With SevenNet-0 (machine-learned potential), we obtain for tetragonal Cs2YbCl4 [I4/mmm, No. 139] (under an applied pressure of 4.5 GPa) (remark: without LO-TO splitting) a top zone-centre optical mode of 289 1/cm.